reactant complex of the gas-phase abstraction Al(CH3CH(CH3)O)(CH3)2 + F → Al(CH3CH(CH2)O)(CH3)2 + HF, calculated as a doublet by PW6B95-D3(BJ)//ωB97X-D3(BJ) (remark: not checked against measurements) → H − H(separated reactants) at 298 K -349.6 kJ mol⁻¹